{"formula": "Nb1 Pd1 Ti1 Zn1", "sg": "No. 99", "xc": "vdW-DF-cx", "remark": "doubtful: it includes the strain energy of another functional's geometry", "formation energy from the elements [eV atom⁻¹]": -0.30}
{"formula": "O3 Y2", "case": "slab model of the (001) surface, ≈13 Å thick, Y → Lu substitution at the outermost Y sites", "xc": "DFT-r2SCAN", "conduction band minimum below the vacuum level [eV]": 1.55}
{"formula": "Ga3 In3 S1 Se5", "sg": "No. 8", "case": "two-dimensional (2D) nanosheet, 1 ML", "xc": "mBEEF", "IP [eV]": 6.28}
{"formula": "Sc3Cu", "sg": "Immm", "case": "(010) surface, 9.5 Å film", "xc": "rVV10", "E_vac − E_F [eV]": 3.55}